Simulation summary

compound, space group, theory, Np magnetic moment [Bohr magnetons]
NpY₂Li₃Te₆, C2/m, r2SCAN+rVV10, 3.83